DFT results

harmonic transition-state theory on optB88-vdW//rev-vdW-DF2 gives cyclo[C(C(C)(CH<sub>2</sub>))CCHC(CH<sub>2</sub>)CHCH]* + O* → cyclo[C(C(C)(CH<sub>2</sub>))CCC(CH<sub>2</sub>)CHCH]* + OH* on Ru(10-15) (remark: the same calculation in rev-vdW-DF2 missed its lab check on barriers) a log10 of the reverse reaction rate per site in s⁻¹ at unit coverages and 300 °C of 2.0.

DLPNO-CCSD(T)/CBS//B3LYP-D4 plus ωB97M-V/SMD solvation predicts that the aqueous cleavage of the Si-N bond of Si(OH)3-NH2 (a cluster model of silicon nitride) by NH2O⁻ (3 further explicit waters, etchant at 1 mol/L, associative path) (remark: this method missed its lab check; the change with temperature is unreliable; ωB97M-V's Si-N barriers are far below those from measured etch rates) has a log10 of the per-bond transition state theory rate in s⁻¹ at 80 °C in 1 M etchant of 6.1.

r2SCAN + SOC + Boltzmann transport gives RhTi<sub>2</sub> (I4/mmm) (remark: the same calculation in r2SCAN missed its lab check) an electron-phonon resistivity at 295 K along [100] of 8.11 μΩ cm, a c-axis phonon-limited resistivity at 295 K of 15.9 μΩ cm and a direction-averaged phonon-limited resistivity at 295 K of 9.70 μΩ cm.

PBE0-D3(BJ)//ωB97X-D3(BJ) predicts that gaseous BCl2(NEt2) (name: dichloro(diethylamino)borane) has a vertical ionization energy of 9.11 eV.

detailed balance with unit sticking on r2SCAN+rVV10//rev-vdW-DF2 predicts that the cyclic adsorbate cyclo[C(CH<sub>2</sub>CH<sub>3</sub>)CH<sub>2</sub>CH<sub>2</sub>CH<sub>2</sub>CH<sub>2</sub>CH] on a Mo(110) slab (remark: the same calculation in rev-vdW-DF2 missed its lab check on binding energies) has a log10 of the rate constant for desorption in s⁻¹ at 200 °C of -1.9, a log10 of the rate constant for desorption in s⁻¹ at 300 °C of 1.6 and a log10 of the rate constant for desorption in s⁻¹ at 400 °C of 4.1.

RPBE+D4 gives N at the coincidence interface between Ir(111) and bilayer graphene (1 solute atom/0.83 nm², supercell matching 13:16 surface cells, rotation θ = 13.9°, ε(graphene) = -0.5%, -0.5%) (remark: not checked against measurements; an idealized interface, with no sites tried inside the graphene) an E<sub>seg</sub>,min (from a bulk Ir interstitial site, negative if bound) of -3.24 eV.

ωB97M-V//ωB97X-D3(BJ) predicts that gaseous aniline has a positive-ion energy change on relaxing from the neutral's geometry of -0.36 eV.

rev-vdW-DF2 gives Ir(111) with adsorbed CHC(O)O a net Bader charge of the adsorbate of -0.68 e, an adsorption-induced work function change at a coverage of one adsorbate per 1.03 nm² of 0.76 eV and a maximum harmonic vibrational wavenumber of the adsorbate of 2945 cm^-1.

r²SCAN gives polar orthorhombic Hf<sub>0.5</sub>Zr<sub>0.5</sub>O<sub>2</sub> with Ce substituting for 6.25% of the cations (ε<sub>biax</sub> = -1%, (001) film, one Hf<sub>15</sub>Zr<sub>15</sub>Ce<sub>2</sub>O<sub>64</sub> SQS, monodomain, axes: 1 long, 3 along P (P = 0 in fluorite)) (remark: not checked against measurements) a C11 of 400 GPa, a C22 of 401 GPa, a C33 of 403 GPa, a C23 of 142 GPa, a C13 of 125 GPa and a C12 of 168 GPa.

PBE0-D3(BJ)//ωB97X-D3(BJ) gives the product complex of the gas-phase ligand exchange CuCl + AlI3 → CuI + AlClI2 (singlet) (remark: not checked against measurements) a ΔH(298 K) relative to separated reactants of -229.1 kJ mol⁻¹.

r2SCAN-D4/SMD//B3LYP-D4 with no outer waters predicts that the aqueous conversion of [CeF3(H2O)3] (distorted octahedral, doublet) to [CeF3(H2O)4] (pentagonal bipyramidal, doublet) (balancing H2O in the liquid state) (remark: not checked against measurements; Ce's f orbital was held fixed, which can move it by several kJ/mol) has a standard Gibbs free energy change at 25 °C of 1.9 kJ mol⁻¹.

transition-state theory on RPBE//r2SCAN+rVV10 predicts that the reaction H2(g) + Cl* → H* + HCl(g) (exchange with a surface group; the two bonds swap partners) at a surface C atom at a step's edge on 4H-SiC(0001) with bilayer-height steps and H termination away from the reaction site (H adsorbed on a neighbouring C atom, 2.62 nm² slab cell) (remark: not checked against measurements; other bonds change too) has a common logarithm of the barrier-crossing frequency per free site, in s⁻¹, from the gas at 1 Torr and 1100 °C of -3.9, a common logarithm of the barrier-crossing frequency per free site, in s⁻¹, from the gas at 1 Torr and 1350 °C of -2.4 and a common logarithm of the barrier-crossing frequency per free site, in s⁻¹, from the gas at 1 Torr and 1600 °C of -1.4.

r²SCAN gives vacancy-assisted ruthenium migration in AlCTa<sub>2</sub> (P6<sub>3</sub>/mmc) (Al-site substitutional–vacancy pair, vacancy also on the Al site) (remark: not checked against measurements; activation energies built on it missed their lab check) a barrier to migration parallel to the (001) plane of 1.06 eV and a peak energy of the highest impurity–vacancy exchange step, measured from the most strongly bound impurity–vacancy pair of 1.06 eV.

binary-encounter-Bethe (BEB) theory on Hartree-Fock orbitals with an ωB97M-V threshold predicts that gaseous BHCl2 (name: dichloroborane) (remark: not checked against measurements) has a Maxwellian electron-impact ionization rate coefficient at T<sub>e</sub> = 2 eV of 1.1e-16 m³/s, a Maxwellian electron-impact ionization rate coefficient at T<sub>e</sub> = 3 eV of 1.2e-15 m³/s, a Maxwellian electron-impact ionization rate coefficient at T<sub>e</sub> = 5 eV of 9.5e-15 m³/s and a Maxwellian electron-impact ionization rate coefficient at T<sub>e</sub> = 10 eV of 5.4e-14 m³/s.

HSE06 on r2SCAN geometries predicts that a Zn atom (neighbours O at 1.91, 1.93, 1.97 and 2.09 Å; nearest metal Ga at 3.06 Å; 4.44 Å from the defect) at an O vacancy holding one H (charge 0; as H on metal; the missing O was bonded to 2 Ga and 1 Zn; nearest metals Ga at 1.9 Å, Zn at 2.5 Å, Ga at 2.9 Å, Ga at 3.0 Å and In at 3.6 Å) in glassy InGaZnO<sub>4</sub> (remark: not checked against measurements; a learned potential made the glass; the isotropic part lacks core polarization; this form is never the stable one in HSE06) has a ⁶⁷Zn Fermi contact coupling constant of 10.0 MHz, a principal ⁶⁷Zn HFCC (smallest in magnitude) of 9.4 MHz, an intermediate-magnitude ⁶⁷Zn A-tensor principal component of 9.5 MHz and a principal ⁶⁷Zn hyperfine coupling constant of largest magnitude of 11.0 MHz.

r²SCAN predicts that diamond-structure Si (Fd-3m) in which Bi replaces 1.56% of the atoms (N_Bi = 7.7×10²⁰ cm⁻³) (neutral dopants in a periodic supercell, undoped r2SCAN lattice parameters, without SOC) (remark: the same calculation in HSE06 missed its lab check) has a m*<sub>opt</sub> (undoped host, rigid bands, same electron concentration) of 0.362 mₑ and an unscreened ħω_p (undoped host, rigid bands, same electron concentration) of 1.72 eV.